First-principles data

Formula; System; Method; Remark; Defect-induced initial-state Ta 4f core-level shift for one atom 1.8 Å from the defect center [eV]; Defect-induced initial-state Hf 4f core-level shift for one atom 2.0 Å from the defect center [eV]; Defect-induced initial-state O 1s core-level shift for one atom 2.1 Å from the defect center [eV]; Defect-induced initial-state O 1s core-level shift for one atom 2.2 Å from the defect center [eV]; Defect-induced initial-state O 1s core-level shift for one atom 2.3 Å from the defect center [eV]; Defect-induced initial-state N 1s core-level shift for one atom 2.4 Å from the defect center [eV]
amorphous HfO2 between TaN(001) electrodes with 4.8 more O per nm²; "interstitial H (1.8 Å into the amorphous HfO2 from the electrode's outer plane; nearest its centre are H at 0.0 Å, Ta at 1.8 Å and Hf at 2.0 Å) in a stack"; PBEsol on r2SCAN geometries; "atoms' shifts narrowly missed their lab check; one small model of the interface; the stack has a lower, rebuilt form"; -0.18; -0.09; -0.26; -0.32; -0.14; 0.03